Q: What does detailed balance with unit sticking on optB88-vdW//rev-vdW-DF2 give for adsorbed CH2CCHNH2 on θ-CuAl2(101) with mixed Al/Cu termination (remark: the same calculation in rev-vdW-DF2 missed its lab check on binding energies)?
A: The log10 of the desorption rate constant in s⁻¹ (200 °C) is -3.5, the log10 of the desorption rate constant in s⁻¹ (300 °C) is 0.4 and the log10 of the desorption rate constant in s⁻¹ (400 °C) is 3.2.

Q: What does r2SCAN meta-GGA give for an In atom (with a share of the trapped electrons; neighbours O at 2.17, 2.22 and 2.23 Å; nearest metal Zn at 2.58 Å; 1.42 Å from the defect) at an O vacancy with one H 2.7 Å away (charge -1; as H on metal; the missing O was bonded to 1 In and 3 Zn; the metals nearest to the vacant site are In at 1.4 Å, Zn at 2.2 Å, Zn at 2.4 Å, Zn at 3.0 Å and In at 3.2 Å) in InGaZnO4 with an amorphous structure (remark: a learned potential made the glass; metals trap two of the electrons, and in HSE06 such forms are almost never as stable as charge +1; includes a lasting rearrangement of the glass)?
A: The gain of s electrons in the atom's sphere (relative to the same atom without the defect) is 0.23.

Q: What does rev-vdW-DF2 give for the band of the bend of OH bonded to Si (mixed with the Si-O stretch of OH bonded to Si; motion of the slab's own bonds; the 2nd highest in wavenumber of 3 such; one mode per cell) at the reacting site before the step B-O-H* + HfCl4 → B-O-HfCl3* + HCl (earlier: BCl3 binds at O-H and loses Cl as HCl, then H2O replaces the grafted group's Cl with OH, releasing HCl (twice)) on (101)-oriented alpha-cristobalite SiO2 with 4.9 Q3 Si-OH surface sites per nm² (1.6 nm² cell) (remark: not checked against measurements)?
A: The infrared intensity (per cell, field normal to the surface) is 17 km/mol.

Task: estimate the r2SCAN meta-GGA result for the Li-Si pair (LiGa–SiGa) in beta-Ga2O3 (space group C2/m) (charge -1, at a 4-fold site of Ga and a 6-fold site of Ga, C1 symmetry, local vibrational mode: the 4th highest of 4, mostly of atoms other than the defect's Si) (remark: its lab check passed, but had no case like this; may lie within the host's longitudinal optical band).
Answer: harmonic wavenumber 826 cm-1 and harmonic wavenumber (³⁰Si in place of ²⁸Si at the defect's Si) 823 cm-1

Task: estimate the LAK on r2SCAN geometries result for a Zn atom (with a share of the trapped electrons; neighbours O at 2.02, 2.03 and 2.05 Å; nearest metal Zn at 2.43 Å; 2.4 Å from the defect) at an O vacancy (charge 0; the missing O was bonded to 1 Ga and 3 Zn; nearest metals Zn at 1.5 Å, Ga at 2.2 Å, Zn at 2.4 Å, Zn at 2.6 Å and Ga at 3.1 Å) in amorphous oxide with a metal composition of In:Ga:Zn = 1:3:6 (remark: such values missed their lab check; a learned potential made the glass; it may ionize in a larger cell).
Answer: quadrupole coupling C_Q of ⁶⁷Zn 17.3 MHz and field-gradient asymmetry η 0.80

Task: estimate the binary-encounter-Bethe (BEB) theory on G0W0 levels//ωB97X-D3(BJ) result for gaseous StBu (name: tert-butanethiyl radical) (remark: not checked against measurements).
Answer: electron-impact ionization rate coefficient (Maxwellian electrons, kT = 2 eV) 4.3e-16 m³/s, electron-impact ionization rate coefficient (Maxwellian electrons, kT = 3 eV) 3.4e-15 m³/s, electron-impact ionization rate coefficient (Maxwellian electrons, kT = 5 eV) 2.2e-14 m³/s and electron-impact ionization rate coefficient (Maxwellian electrons, kT = 10 eV) 1.1e-13 m³/s

Task: estimate the r2SCAN+rVV10 result for antipolar orthorhombic (Pbca) Hf0.5Zr0.5O2 doped with 6.25 cat.% Sr, charge-compensated by oxygen vacancies on 3.12% of the O sites (clamped to the polar phase's (111) plane at +2% biaxial strain, in its own lowest orientation, one quasi-random Hf15Zr15Sr2O62 cell).
Answer: effective coordination number of O 3.3 and mean bond length of O 2.145 Å

Q: What does r2SCAN+rVV10 give for layered hexagonal (held flat) Al0.67Sc0.33N with P on 4.17% of the anion sites (stress-free, one quasi-random Al32Sc16P2N46 cell)?
A: The mean Bader charge of Al is 2.50 e, the mean Bader charge of Sc is 1.86 e, the mean Bader charge of N is -2.30 e and the mean Bader charge of P is -1.99 e.

Task: estimate the rev-vdW-DF2 result for the reaction H2* → 2 H* on Si-terminated tetragonal WSi2(112) precovered with 12.1 Si per nm² (1.24 nm² cell) (remark: not checked against measurements; the surface itself rearranges).
Answer: reaction energy (each species adsorbed separately) -0.45 eV

Q: What does HSE06-D3(BJ) on r2SCAN+rVV10 geometries give for a bilayer of GaSe-type Ga2SSe (Se-Ga-Ga-S from the bottom) on GaS in AbbA AbbA stacking (sites lettered from the bottom, anions in capitals, strained to a common lattice) (remark: not checked against measurements; sensitive to the layer spacing, which this method didn't relax)?
A: The energy relative to AbbA BccB stacking is 92.30 meV per unit cell.

Task: estimate the HISS result for F_i in a-In-Ga-Zn-O (In:Ga:Zn = 1:1:4) (at a site where it rests at charge -1 as a fluoride ion, with F bonded to Zn at 2.12 Å, In at 2.20 Å, In at 2.45 Å, Fermi level at the conduction band minimum, against ½F2) (remark: a learned potential made the glass; not checked against measurements; one site in one model).
Answer: formation energy (charge -1) -4.43 eV

Task: estimate the HSE06 hybrid DFT result for H_O (one H on an O site) in amorphous In-Al-Zn oxide with In:Al:Zn = 3:1:2 (mean over sites) (remark: a learned potential made the glass; not checked against measurements; leaves out levels buried in the valence band, so may be too shallow; some of its traps are shallow in r2SCAN, and may ionise in a larger cell).
Answer: filled Kohn-Sham defect level relative to the conduction band minimum (charge -1) -0.77 eV

Task: estimate the r2SCAN (VASP) result for Zn on Ag's site at the coherent twin boundary on (111) in Ag (space group Fm-3m).
Answer: relaxation volume (far from the fault) -8.4 Å³

Q: What does harmonic transition-state theory on RPBE//rev-vdW-DF2 give for the reaction Ir(cod)(Cp)* → Ir(cyclo[CCHCHCHCH])(cod)* + H* on Ir(111) precovered with 5.6 CO per nm² (1.61 nm² cell, cod: 1,5-cyclooctadiene) (remark: the barrier may be too low, as DFT didn't follow the whole path; any barrier to entering the layer is left out; may be too fast, as any rise to the separated fragments isn't counted)?
A: The log10 of the reaction probability per collision from the gas (300 °C, if the layer doesn't block it) is -17.3.

Q: What does r2SCAN ΔSCF on r2SCAN+rVV10 geometries give for a Cl atom (bonded to N of the surface) of reacted Cl2 (split into Cl (on Al) and Cl (on N)) on bare AlN(10-10) surface (coverage 1.08 per nm²) (remark: not checked against measurements; other products may be lower; less sure, as electrons probably drifted into a level that the hole pulls down)?
A: The core-level Cl 2p3/2 binding-energy shift (relative to Cl bonded to Cl in gaseous Cl2) is -2.38 eV and the final-state (screening) part of the Cl 2p3/2 shift (relative to Cl bonded to Cl in gaseous Cl2) is -2.41 eV.

Task: estimate the ωB97X-V result for the transition state of the gas-phase ligand exchange Ni(CH2CHCH2)2 + SiH3N(CH3)2 → Ni(CH2CHCH2)(N(CH3)2) + SiH3CH2CHCH2 (singlet path, step 2 of 2).
Answer: Ni-C distance (bond that the reaction breaks) 3.41 Å, Ni-C Mayer bond order (bond that the reaction breaks) 0.05, Si-N distance (bond that the reaction breaks) 3.60 Å, Si-N Mayer bond order (bond that the reaction breaks) 0.03, Ni-N distance (bond that the reaction forms) 1.76 Å and Ni-N Mayer bond order (bond that the reaction forms) 0.89

Q: What does rev-vdW-DF2 give for the reaction AlH2(N(CH3)2)* → AlH2* + N(CH3)2* on Al-terminated Ni2Al3(10-11) (remark: this method missed its lab check; only an estimate, as no saddle converged)?
A: The activation barrier from the adsorbed reactant is 0.72 eV and the energy of the transition state relative to the gas-phase reactant is -1.93 eV.

Q: What does ωB97M-V//r2SCAN+rVV10 give for the ligand transfer O* + BF3 → O-BF2* + F*, which hands F to a top Y atom (originally bonded to 5 O) on bare bixbyite Y2O3(111) (1.94 nm² cell) (remark: not checked against measurements; the ligand ends on another atom)?
A: The activation barrier (from the adsorbed state) is 0.48 eV, the transition-state energy (relative to the separated reactants) is -2.49 eV and the reverse barrier is 0.52 eV.

Task: estimate the r2SCAN+rVV10 result for Au on the Mo site (AuMo) in 3R-MoS2 (space group R3m).
Answer: distance from the Au atom to its nearest neighbour, S (charge -2) 2.33 Å and displacement of the Au atom from the lattice site (charge -2) 0.61 Å

Q: What does r2SCAN meta-GGA give for a Ga atom (with a share of the trapped electrons; neighbours O at 1.85, 1.96 and 2.31 Å; nearest metal Zn at 2.47 Å; 2.63 Å from the defect) at an O vacancy holding one H (charge -1; as H on metal; the missing O was bonded to 2 Ga and 1 Zn; nearest metals Ga at 1.9 Å, Zn at 2.1 Å, Ga at 2.6 Å, Zn at 3.0 Å and Zn at 3.1 Å) in gallium zinc oxide (amorphous, 1 Ga per 1 Zn) (remark: a learned potential made the glass; metals trap two of the electrons)?
A: The gain of s electrons in the atom's sphere (relative to the same atom without the defect) is 0.20.

Q: What does r2SCAN+rVV10 give for the Ni_5 cluster on the clean wurtzite ZnO(10-10) surface (lowest form found, unreacted with the surface) (remark: this method missed its lab check)?
A: The energy per atom relative to the bulk metal is 1.44 eV and the binding energy per atom against free atoms (positive if bound) is 3.41 eV.

Task: estimate the RPBE on r2SCAN geometries result for Sb diffusing by the vacancy mechanism in TiC (space group Fm-3m) (on C's site, paired with a vacancy of C) (remark: the same calculation in r2SCAN missed its lab check).
Answer: activation energy of diffusion at a fixed vacancy concentration 2.50 eV

Q: What does RPBE ΔSCF on r2SCAN+rVV10 geometries give for a C atom (bonded to H, O and 2 C; one of 4 alike) of intact adsorbed Ti(OiPr)4 on uncovered (0001) face of ruthenium (coverage 0.63 per nm²) (remark: not checked against measurements)?
A: The core-level C 1s binding-energy shift (relative to C bonded to H, O and 2 C in gaseous Ti(OiPr)4, after adding the adsorbate-free surface's work function) is -0.66 eV.

Task: estimate the PBE0-D3(BJ)/SMD//B3LYP-D4 result for HF2⁻-mediated Ge–Si bond scission in the SiGe model cluster GeH2F-SiH3 in water (3 further explicit waters, etchant at 1 mol/L, a second alternative to the lowest path found, associative path) (remark: this method missed its lab check; rough, as a constrained structure stands in for a saddle; ωB97M-V's barriers for Ge and SiGe are far above those from measured etch rates).
Answer: Gibbs energy barrier at 25 °C (largest rise from the reactants or any minimum reached first) 153.5 kJ/mol

Q: What does LAK on r2SCAN geometries give for a Ga atom (bonded to 4 O; 2.67 Å from the defect) at interstitial H (charge -1; as a hydroxyl; nearest metals Ga at 2.5 Å, Zn at 2.5 Å, Ga at 2.5 Å, Ga at 2.5 Å and Ga at 2.7 Å) in amorphous In-Ga-Zn oxide (In:Ga:Zn = 1:4:1) (remark: such values missed their lab check; a learned potential made the glass; metals trap two of the electrons, and in HSE06 such forms are almost never as stable as charge +1; includes a lasting rearrangement of the glass)?
A: The quadrupole coupling C_Q of ⁷¹Ga is 16.1 MHz.

Task: estimate the r2SCAN+rVV10 with HSE06 band edges result for Ge on the Bi site (GeBi) in BiSbTe3 (space group P2/m) (an ordered alloy) (remark: this method missed its lab check).
Answer: highest stable charge 0.00 e and lowest stable charge -1 e

Task: estimate the r2SCAN on HSE06 geometries result for the Al-N pair (AlHf–NO) in ferroelectric orthorhombic HfO2 (charge -1, spin 1/2, on the O site with 3 Hf at a mean 2.10 Å, about C1 symmetry, nucleus: O with 1 Al at 1.99 Å and 2 Hf at 2.01 to 2.12 Å, 2.63 Å from the atom with the most spin) (remark: the electron may be partly the host's own; in a test radical the isotropic part was over 25% off the all-electron value).
Answer: isotropic ¹⁷O hyperfine coupling a -8.42 MHz and axial ¹⁷O hyperfine coupling b (A∥ = a + 2b) -4.70 MHz

Task: estimate the harmonic transition-state theory on RPBE//rev-vdW-DF2 result for the reaction Ti(CH3)2Cp2* → Ti(CH3)Cp2* + CH3* on Si-terminated C54-TiSi2(111) precovered with 2.8 (Cp) per nm² (1.82 nm² cell) (remark: any barrier to entering the layer is left out; no saddle, and the path may rise further; may be too fast, as any rise to the separated fragments isn't counted).
Answer: log10 of the reaction probability per collision from the gas (300 °C, if the layer doesn't block it) -14.7

Q: What does LAK on r2SCAN geometries give for an O atom (bonded to 2 Ga and 1 Zn; to 3 Ga without the defect; 3.48 Å from the defect) at an O vacancy (charge 0; the missing O was bonded to 3 Ga and 1 Zn; nearest metals Ga at 1.4 Å, Ga at 1.8 Å, Zn at 2.6 Å, Ga at 2.8 Å and Ga at 3.5 Å) in gallium zinc oxide (amorphous, 5 Ga per 1 Zn) (remark: such values missed their lab check; a learned potential made the glass; includes a lasting rearrangement of the glass)?
A: The quadrupole coupling C_Q of ¹⁷O is 4.67 MHz.

Q: What does r2SCAN meta-GGA give for Ga on Al's site next to N on O's site in alpha-Al2O3 (space group R-3c) (charge +4, C1 symmetry, atom: the defect's N, with 2 O and 2 Al as neighbours)?
A: The single-atom (Einstein) wavenumber (stiffest axis, with all other atoms held) is 839 cm-1, the single-atom (Einstein) wavenumber (middle axis, with all other atoms held) is 727 cm-1 and the single-atom (Einstein) wavenumber (softest axis, with all other atoms held) is 453 cm-1.

Task: estimate the DD-PBE0 result for substitutional F on the O site in amorphous In-Zn-O (In:Zn = 1:3) (at an O site originally bonded to Zn at 2.02 Å, In at 2.11 Å, In at 2.11 Å, In at 2.45 Å) (remark: a learned potential made the glass; not checked against measurements; one site in one model).
Answer: Fermi level, counted upwards from the conduction band minimum, at which the ion takes two electrons and parts into a neutral O vacancy and a distant ion (charge +1) 0.71 eV

Q: What does rev-vdW-DF2 give for an ordered monolayer of the alkene C20H40 (Si-H* + R-CH=CH2 → Si-CH2CH2R*, R = octadecyl) on Si(110):H (1 H per topmost Si) (4.79 molecules per nm², 2 per cell) (remark: this kind of calculation missed its lab check; such tilts were far too large)?
A: The mean tilt of the tails from the surface normal is 35 degrees.